Calculated properties

crystal & case & theory & remark & result \\
\hline
dehydrated a-SiO$_2$ (1.4 free OH nm⁻², strained and exposed Si) & reaction Ge2H6 → GeH3* + GeH3* (opening one of the surface's Si-O bonds), supercell area of 1.45 nm² & ωB97M-V//r2SCAN+rVV10 & r2SCAN+rVV10 missed its lab check on barriers; one patch of a glass that a learned potential made; the slab has a lower form & surface reaction barrier starting from the adsorbed state 1.40 eV; transition-state energy referenced to the reactants at infinite separation 0.81 eV \\
clean Si(001)-2×1 & reaction SiH2Cl2(g) → SiHCl2* + H* (dissociative adsorption) at neighbouring atoms of two dimers in one row (bare Si and bare Si), 2.36 nm² cell & r2SCAN+rVV10 & this method missed its lab check on barriers; the path was followed in a higher electronic state & barrier height referenced to the adsorbed state 0.29 eV; apparent barrier referenced to separated reactants -0.13 eV; backward reaction barrier 2.13 eV; overall reaction barrier, maximum energy rise from any state to a subsequent state 0.29 eV \\